Calculated properties

Task: estimate the HSE06 hybrid DFT result for a (100) slab of Sr₂GdO₄ in Pbam (9.2 Å thick film) (remark: doubtful: the cells may be in different spin or electronic states, so their differences needn't come from the stated change).
Answer: calculated electronic band gap 0.46 eV